* 3-atom Zn nanocluster on adsorbate-free beta-Si3N4(0001), unreacted with the surface: PBEsol (remark: the same calculation in r2SCAN+rVV10 missed its lab check; the surface is metastable, as it has a lower form) heaped or upright minus flat-lying energy difference 2.07 eV
* cluster of 5 rhodium atoms on a silanized, (101)-oriented α-cristobalite SiO2 substrate with 2.4 trimethylsilyloxy and 2.4 OH groups per square nanometre, unreacted with the surface: r2SCAN+rVV10 (remark: this method missed its lab check; may include a change of the surface itself; an atom lies within the surface; rests on an intact structure that is metastable against reacting with the surface; the flat form isn't level) heaped or upright minus flat-lying energy difference -1.42 eV
* Au5 cluster adsorbed on monolayer MoSe2, unreacted with the surface: PBEsol (remark: the same calculation in r2SCAN+rVV10 missed its lab check; the program warned about an electronic state; the flat form isn't level) heaped or upright minus flat-lying energy difference -0.12 eV